Simulation summary

We ran GGA-PBE on ZrSn2GeSi2N8 (space group Pm) (-4.5% uniaxial strain along [001], other dimensions held) and found that its ⟨d_NN⟩ is 1.842 Å, its shortest Ge–X distance (X in the first shell) is 1.825 Å and its longest Ge–neighbour distance in the first coordination sphere is 1.884 Å. We ran rev-vdW-DF2 on ordered MoSe0.25Te1.75 (space group P3m1) (+1% strain along [1-100], no Poisson relaxation) and found that its ⟨d_NN⟩ is 2.709 Å, its shortest Mo–X distance (X in the first shell) is 2.580 Å and its longest Mo–neighbour distance in the first coordination sphere is 2.750 Å.